Simulation summary

[rev-vdW-DF2] benzaldehyde adsorbed on bare Mo(110), coverage 0.89 per nm², intact: shortest bond from adsorbate O to surface Mo = 1.99 Å
[rev-vdW-DF2] 2,2,6,6-tetramethyl-3,5-heptanedione (enol) adsorbed on bare β-Mo2N(001), coverage 0.69 per nm², intact (remark: the surface is metastable, as it has a lower form): shortest bond from adsorbate O to surface Mo = 2.05 Å